Formula & Symmetry & System & Method & Result \\
\hline
tetragonal CdLi$_2$I$_4$ & P$\bar{4}$2m & +2.4% biaxial strain in the (001) plane & DFT-r2SCAN & calculated smallest direct gap 3.103 eV \\
trigonal SnHf$_2$S$_3$Se$_3$ & P3m1 & -3% biaxial strain in the (0001) plane & HSE06+D3(BJ) & volume 21 Å³/atom \\
monoclinic Ba$_2$CN$_2$Br$_2$ & C2/m & - & SevenNet-0+D3(BJ) (machine-learned potential) & volume 27 Å³/atom \\
orthorhombic RuV$_5$ & Cmmm & - & SG4 & formation energy -0.2 eV/atom \\